Computed values

Crystal  Space group  Case  Theory  Remark  Result
conversion of adsorbed MoO2Br2 and adsorbed hydrogen into adsorbed MoO2Br and adsorbed HBr on Mo(321)  -  -  optB88-vdW//rev-vdW-DF2  this method puts whole depositions too far uphill  ΔE of reaction with adsorbates at infinite separation 2.15 eV
dissociation of adsorbed SiF3I into adsorbed SiF2I and adsorbed F on the Si-terminated (021) surface of C49-TiSi2 (indexed with a < c < b)  -  -  harmonic transition-state theory on rev-vdW-DF2  this method missed its lab check on barriers; the path may rise further; only an estimate, as no saddle converged  log10 of the forward rate constant in s⁻¹ at 200 °C 8.9; log10 of the forward rate constant in s⁻¹ at 300 °C 9.4; log10 of the forward rate constant in s⁻¹ at 400 °C 9.8; reactive sticking coefficient at 300 °C (log10) -4.5
Ni2Al3  P-3m1  point defect Ru_Ni  RPBE + defect scattering theory  not checked against measurements  direction-averaged residual resistivity per atomic percent in the dilute limit 8.78 μΩ cm per at.%
an O vacancy near the interface of monoclinic HfO2(001) on amorphous SiO2  -  2.2 Å into the amorphous SiO2 from interface 1, total charge 0, reaction: among the atoms of Si-Si + HF, a step that breaks Hf-F, O-Si, Si-F, Si-O and Si-H and forms Si-H and Si-F  r²SCAN+rVV10 + transition-state theory with a kT/h prefactor  one path at one site in one model; a more direct path may be much lower; not checked against measurements  log10(kf/s⁻¹) with zero-point energy correction at 125 °C -14.9; log10(kf/s⁻¹) with zero-point energy correction at 400 °C -3.3; base-10 logarithm of the reverse rate constant (s⁻¹) including zero-point energy at 125 °C 8.4; base-10 logarithm of the reverse rate constant (s⁻¹) including zero-point energy at 400 °C 10.5
O at an interstitial site in amorphous In-Ga-Zn oxide (In:Ga:Zn = 4:1:1 at. ratio)  -  at a site where it rests at charge 0 as a peroxide ion, with O bonded to In at 2.12 Å, In at 2.29 Å, and O bonded to Ga at 2.07 Å, In at 2.17 Å, In at 2.49 Å, Fermi level at the conduction band minimum, against ½O2  hybrid DFT (HSE06)  a learned potential made the glass; not checked against measurements, and a related check on crystals missed; one site in one model; includes a lasting rearrangement of the glass  charged-state formation energy (q = -2) -0.90 eV
SiO2  P3121  (0001) cleavage, low-quartz structure, two oxygen-terminated surfaces formed by separating planes initially 0.54 Å apart  DFT (r2SCAN)  -  number of broken bonds per unit area 9.6 per nm²; longitudinal elastic constant normal to the plane 107 GPa
Σ13 (31-40)[0001] symmetric tilt grain boundary in hcp Os  -  -  RPBE  not checked against measurements  W_sep (work of separation) 5.12 J/m^2
LiIrB  Fddd  r2SCAN structure, axes a < b < c  r²SCAN+SOC  -  resistivity–mean free path product for transport along a, constant-λ approximation 59.8 ×10⁻¹⁶ Ω m²; ρλ along the b axis at constant λ 46.7 ×10⁻¹⁶ Ω m²; ρλ along the c axis at constant λ 88.0 ×10⁻¹⁶ Ω m²; ρ×λ figure of merit (constant mean free path, from the isotropic average of the conductivity tensor) 60.6 ×10⁻¹⁶ Ω m²
pristine Ru(0001)  -  C atom (in C8H20N2Si; bonded to 3 H and C; one of 4 alike) of reacted SiH2(NEt2)2 (split into C8H20N2Si (on Ru) and 2 × H (on Ru)), adsorbed at a surface density of 0.63 × 10¹⁴ per cm²  RPBE ΔSCF on r²SCAN+rVV10 geometries  not checked against measurements; other products may be lower; a charge-transfer final state, so the main line may lie higher  core-level C 1s binding-energy shift (relative to C bonded to 3 H and C in gaseous SiH2(NEt2)2, after adding the adsorbate-free surface's work function) -0.29 eV
amorphous In-Ga-Zn oxide (In:Ga:Zn = 2:1:3)  -  O atom (neighbours Zn at 1.89 Å (which has 5 O), Ga at 1.92 Å (4 O), Zn at 1.97 Å (4 O), In at 2.45 Å (6 O); 3.93 Å from the defect) at an O vacancy (charge +2; the missing O was bonded to 2 In, 1 Ga and 1 Zn; nearest metals In at 2.2 Å, Ga at 2.3 Å, In at 2.3 Å, Zn at 2.9 Å and Zn at 3.4 Å)  HSE06 on r²SCAN geometries  such values missed their lab check; a learned potential made the glass; includes a lasting rearrangement of the glass  electric quadrupole coupling constant C_Q of the O-17 nucleus -1.85 MHz; electric-field-gradient (EFG) asymmetry η 0.60
gas-phase reaction HfCpCl3 + Si(OH)(NH2)3 → Hf(OSi(NH2)3)Cl3 + CpH  -  second reactant: a molecular model of a silanol on nitride; surface modeled: silicon nitride  PBE0-D3(BJ)//ωB97X-D3(BJ)  not checked against measurements; another of the model's groups binds in the highest saddle, which may lie too low  enthalpy of the singlet transition state relative to the separated reactants at 298 K 9.0 kJ mol⁻¹
Si32C16O48H32 supercell representing OSG (SiCOH) with one CH2 bridge per three oxygen bridges  -  one N2 molecule, lowest-energy site in one cell, centered 3.25 Å from the nearest atom of the pristine glass, shortest contact N–H 2.98 Å  r²SCAN on r²SCAN+rVV10 geometries  not checked against measurements; the glass is a bond-switching model  E(host + dissolved gas) − E(host) − E(free gas) -0.08 eV
amorphous InGaZnO4 with 6.9 OH per nm²  -  surface Zn atom (bonded to 3 O, and to Cl of the adsorbate; 0.6 Å below the adsorbate-free surface's top heavy atom) beside intact adsorbed ZnCl2, coverage 0.86 per nm²  HSE06 ΔSCF on r²SCAN+rVV10 geometries  its lab check passed, but had no case like this; one small patch, and a learned potential made the glass; the surface is metastable, as it has a lower form; a bond of the surface opens  Zn 2p3/2 core-level shift with respect to the substrate line 0.71 eV
complexation reaction [InF5(H2O)]²⁻ + F⁻ = [InF6]³⁻ + H2O in water  -  -  LC-ωPBE-D3(BJ)/SMD//B3LYP-D4 with no outer waters  the same calculation in ωB97M-V/SMD missed its lab check; the method's mean absolute error on like measurements is 8.8 log units  log10 K_assoc at T = 25 °C 7.2
the second transition state in the aqueous cleavage of the Sn-O bond of Sn(OH)3-OSn(OH)3 (a cluster model of SnO2) by H3PO4  -  3 further explicit waters, etchant at 1 mol/L, a path on which the metal first binds the new group; at this point: 2 H transfers  ωB97M-V/SMD//B3LYP-D4  -  Sn-O WBO (bond to leaving group) 0.36; q_IAO(central Sn) 1.96 e; IAO charge on the leaving O -0.84 e
free-standing (-101) slab of monoclinic (P21/c) Hf0.5Zr0.5O2 with 8 cation layers  -  1 NH3 adsorbed on each side of the slab per 35 Å² cell, alternating Hf and Zr cation planes  r²SCAN+rVV10  not checked against measurements; sensitive to the arrangement of H; the k-mesh can miss a band edge  ionization energy averaged over both surfaces 4.41 eV
GeI⁻ + Cl dissociation channel of electron attachment to an isolated GeClI molecule  -  -  B2GP-PLYP-D3(BJ)//ωB97X-D3(BJ)  not checked against measurements  thermodynamic energy threshold E_thr at 0 K 2.48 eV
plasma-free, thermal ALD of MnP-type RhSi on its own Si-terminated (011) face (indexed with b < a < c), dosing RhCl3, next SiH4 and finally H2  -  doses: 10 Pa for 2 s then 100 Pa for 10 s then 100 Pa for 10 s, with 5 s purges  a mean-field microkinetic model on RPBE//rev-vdW-DF2 (worse than guessing on published processes)  this model missed its lab check; growth from the precursor alone may be false; some by-products' volatility is assumed; saturation is unsure, as dense layers rebuild the surface; unlimited, CVD-like growth from an endless supply of gas, off the film's composition  net areal density of Rh atoms added per cycle at 200 °C 830 atoms/nm²; net areal density of Si atoms added per cycle at 200 °C 510 atoms/nm²; net areal density of Rh atoms added per cycle at 300 °C 10000 atoms/nm²; net areal density of Si atoms added per cycle at 300 °C 1400 atoms/nm²; net areal density of Rh atoms added per cycle at 400 °C 28000 atoms/nm²; net areal density of Si atoms added per cycle at 400 °C 3200 atoms/nm²
NaTl  P63/mmc  r2SCAN structure  DFT (r2SCAN)  -  G/A (ballistic) across (0001) 0.0485 ×10¹⁵ S/m²; G/A (ballistic) across (10-10) 0.151 ×10¹⁵ S/m²; G/A (ballistic) across (11-20) 0.157 ×10¹⁵ S/m²; G/A (ballistic) across (10-11) 0.141 ×10¹⁵ S/m²
amorphous multicomponent oxide with In, Ga and Zn cations in a mole ratio of 1:1:2  -  Ga atom (bonded to 4 O at 1.82 to 1.88 Å), defect-free quenched configuration #5  DFT (r2SCAN)  such values missed their lab check; a learned potential made the glass  C_Q (e²qQ/h) of ⁷¹Ga -11.1 MHz; electric-field-gradient (EFG) asymmetry η 0.54
Cu(111)/Si-terminated 3C-SiC(111) coincidence interface containing Ni  -  solute on the most compressed Cu site, one per 0.72 nm², 13:9 cell match, 13.9° rotation, SiC strain -1.4% and -1.4%  DFT (r2SCAN)  not checked against measurements; an idealized interface, with no sites tried inside the SiC  segregation energy ΔE_seg from a bulk Cu substitutional site (negative if bound) -0.01 eV
Al_Mo in free-standing monolayer 2H-MoSe2  -  -  rev-vdW-DF2  not checked against measurements  formation energy of the neutral defect referenced to fcc Al and bcc Mo 2.80 eV
YCo2B2  I4/mmm  r2SCAN-optimized geometry  PBEsol + Boltzmann transport with a constant mean free path  not checked against measurements  orbital MR (B ⊥ I, Bλ = 100 T nm, three-axis average) 0.40 %; orbital MR (B ⊥ I, Bλ = 1000 T nm, three-axis average) 14 %; longitudinal orbital magnetoresistance Δρ/ρ at Bℓ = 100 T nm, averaged over three axes 0.12 %; longitudinal orbital magnetoresistance Δρ/ρ at Bℓ = 1000 T nm, averaged over three axes 3.0 %
fully strained (unrelaxed in-plane) epitaxial Cu layer on Au(100)  -  θ = 1 ML  r²SCAN+rVV10  -  work function Φ 4.29 eV; min. distance, first deposited layer to substrate gold atoms 2.59 angstrom; Bader charge per atom in the first layer 0.22 e; magnitude of the Hirshfeld spin moment per top-layer atom 0.00 Bohr magnetons; top-layer d-band center, εd − EF -2.15 eV
monoclinic ZrO2  P21/c  (V_O + N_O) complex, charge 0, spin 1/2, on the O site with 4 Zr at a mean 2.21 Å and the O site with 3 Zr at a mean 2.09 Å, about C1 symmetry, nucleus: Zr with 7 O at 2.06 to 2.28 Å, 3.39 Å from the atom with the most spin  DD-PBE0 on HSE06 geometries  -  net spin within the atom's Voronoi cell 0.006 electrons
formation of the Al(NCO)⁺/Cl⁻ ion pair in electron collisions with free AlCl(NCO) molecules  -  -  B2GP-PLYP-D3(BJ)//ωB97X-D3(BJ)  not checked against measurements  thermodynamic energy threshold E_thr at 0 K 8.57 eV
aqueous cleavage of the Ti-N bond of Ti(NH2)3-NHTi(NH2)3 (a cluster model of a nitrogen-rich nitride of Ti) by H2O2 (keeping its O-O bond)  -  3 additional explicit water molecules, 1 M etchant, pathway in which the metal first binds the incoming group  ωB97M-V/SMD//B3LYP-D4  this method missed its lab check; in ωB97M-V/SMD it lies below a neighboring minimum, so is no barrier from that side; includes the metal's uptake of water; the metal may hold too few waters; forms with a further bridge, which can be much lower, were left out  first transition-state free energy with respect to infinitely separated reactants (titanium–oxygen bond formation and hydrogen transfer, 25 °C) -353.2 kJ mol⁻¹
short-circuited LaNiO3(001)/Hf0.5Zr0.5O2(001)/LaNiO3(001) capacitor with a polar Pca2_1 film and NiO2-terminated electrodes  -  8 cation planes thick, ordered alloy, cubic perovskite LaNiO3 strained to fit the film, abrupt single-domain model, polarization counted from cubic fluorite  RPBE on r²SCAN+rVV10 geometries  the same calculation in HSE06 missed its lab check; the electrode is strained by up to 6.2%; an electrode reconstructed; a band edge is near the Fermi level in r2SCAN+rVV10, so carriers may spill into the film  Schottky barrier for electrons ΦBn (P away from the contact) 4.10 eV; electron barrier Φe at the interface with positive bound polarization charge 3.83 eV; hole injection barrier at the electrode from which the polarization points away 0.05 eV; hole barrier height for polarization directed toward the interface 0.32 eV
the gas-phase ion-pair formation e⁻ + IrMeF3 → IrF3⁻ + CH3⁺ + e⁻  -  -  ωB97M-V//ωB97X-D3(BJ)  not checked against measurements; a ground state's spin is unsure  thermodynamic energy threshold E_thr at 0 K 8.88 eV
removal of one bromine atom from an isolated GaClBr molecule to leave GaCl  -  -  r²SCAN-D4//ωB97X-D3(BJ)  not checked against measurements  bond strength (BDE, 0 K) 1.74 eV
antipolar orthorhombic (Pbca) Hf0.5Zr0.5O2 with Gd on 6.25% of the cation sites, Sc on 6.25% of the cation sites and compensating vacancies on 3.12% of the O sites  -  stress-free, one quasi-random Hf14Zr14Gd2Sc2O62 cell  DFT-PBEsol  not checked against measurements; the polar phase is strongly distorted  energy relative to the polar orthorhombic Pca2_1 phase -0.8 meV per formula unit
HF-induced splitting of TaO(OH)2-OTaO(OH)2 (Ta2O5 model cluster) at its Ta–O bond under aqueous conditions  -  3 additional explicit water molecules, 1 M etchant, pathway in which the metal first binds the incoming group  LC-ωPBE-D3(BJ)/SMD//B3LYP-D4  this method missed its lab check; the metal has fewer neighbors than in many solids, so may react far more easily than its film; the metal may hold too few waters; ωB97M-V's barriers on metals are below measured ones; forms with a further bridge, which can be much lower, were left out  Gibbs energy of activation at 25 °C taken as the largest increase from the reactants or any preceding minimum 98.1 kJ mol⁻¹; log₁₀(k_TST/s⁻¹) per bond (25 °C, [etchant] = 1 M) -4.4